Density: theory against experiment

### NaSb (P21/c)
| source | value | notes |
|---|---|---|
| r2SCAN | 4.03 g/cm³ | calculated |
| PBE | 3.957 g/cm³ | calculated |
| HSE06 | 4.03 g/cm³ | calculated |
| measured | 4.03 g/cm³ | X-ray |

### tetragonal γ-LiAlO2
| source | value | notes |
|---|---|---|
| PBEsol | 2.611 g/cm³ | calculated |
| r2SCAN | 2.63 g/cm³ | calculated |
| HSE06 | 2.63 g/cm³ | calculated |
| measured | 2.55 g/cm³ | γ |
| measured | 2.615 g/cm³ | γ |
| measured | 2.605 g/cm³ | γ |

### stibnite (Sb2S3)
| source | value | notes |
|---|---|---|
| r2SCAN+rVV10 | 4.31 g/cm³ | calculated |
| PBE | 4.24 g/cm³ | calculated |
| r2SCAN | 4.34 g/cm³ | calculated |
| measured | 4.6 g/cm³ | 293 K |
| measured | 4.63 g/cm³ | stibnite, calculated from X-ray cell |
| measured | 4.562 g/cm³ | orthorhombic, 298 K |

### alpha-WP2
| source | value | notes |
|---|---|---|
| PBE | 9.162 g/cm³ | calculated |
| PBEsol | 9.42 g/cm³ | calculated |
| r2SCAN | 9.252 g/cm³ | calculated |
| measured | 9.3 g/cm³ | α |

### cubic ThO2
| source | value | notes |
|---|---|---|
| HSE06 | 10.09 g/cm³ | calculated |
| r2SCAN+U | 9.98 g/cm³ | calculated |
| r2SCAN | 9.98 g/cm³ | calculated |
| measured | 9.86 g/cm³ | theoretical density |
| measured | 10 g/cm³ | face-centered cubic, 298 K, x-ray |
| measured | 9.8 g/cm³ | - |
| measured | 10.012 g/cm³ | fluorite, 298 K, X-ray diffraction |

### scheelite SrWO4 (I41/a)
| source | value | notes |
|---|---|---|
| r2SCAN | 6.33 g/cm³ | calculated |
| PBEsol | 6.408 g/cm³ | calculated |
| PBE | 6.099 g/cm³ | calculated |
| measured | 6.372 g/cm³ | tetragonal, X-ray |

### NaS2 (I-42d)
| source | value | notes |
|---|---|---|
| PBE+D3(BJ) | 2.251 g/cm³ | calculated |
| r2SCAN | 2.13 g/cm³ | calculated |
| PBE | 2.066 g/cm³ | calculated |
| measured | 2.08 g/cm³ | - |

### B2 ZrCo (Pm-3m)
| source | value | notes |
|---|---|---|
| PBEsol | 8.08 g/cm³ | calculated |
| r2SCAN | 7.54 g/cm³ | calculated |
| PBE | 7.648 g/cm³ | calculated |
| measured | 7.7 g/cm³ | - |